Computed values

Formula, Symmetry, Theory, Remark, Result
trigonal ScGe2SbS5, P3m1, SevenNet-l3i5 (machine-learned potential), doubtful: it includes the strain energy of another functional's geometry, formation energy -0.64 eV/atom
rhombohedral LiAgTa2O6, R3, DFT (PBE), -, me* 0.87 mₑ